Computed values

Within LDA, a Mg-on-Li substitution (MgLi) in lithium peroxide (P4_2/mnm) (1 in 16) is found to have a calculated energy gap between occupied and unoccupied states of 0.305 eV. A neutral Au antisite on the Mg site (AuMg) in MgAu2O4 (C2/c) (28-atom cell) was studied in r2SCAN+D4, where its calculated energy gap between occupied and unoccupied states equals 0.475 eV. Within HSE06, Si substituting for As (site 1 of 2) in Ga3NPAs (P3m1) (1 in 8) is found to have a calculated energy gap between occupied and unoccupied states of 0.000 eV. Within rVV10, Pb substituting for Sb (site 3 of 4) in Ge2Sb4SeTe7 (Pm) (1 in 8) is found to have a calculated energy gap between occupied and unoccupied states of 0.000 eV.